Calculated properties

When the (101̄4) Rh2 Si3 Te3 surface (R3̄) is calculated with r²SCAN+rVV10, the surface formation energy is 1.09 J m⁻².
When Te on I's site in Al16P8I13Br11 (P1) is calculated with the study of a defect (r²SCAN, along one configuration coordinate), the RT width of the acceptor PL band is 0.36 eV and the defect Huang-Rhys factor S is 11.5.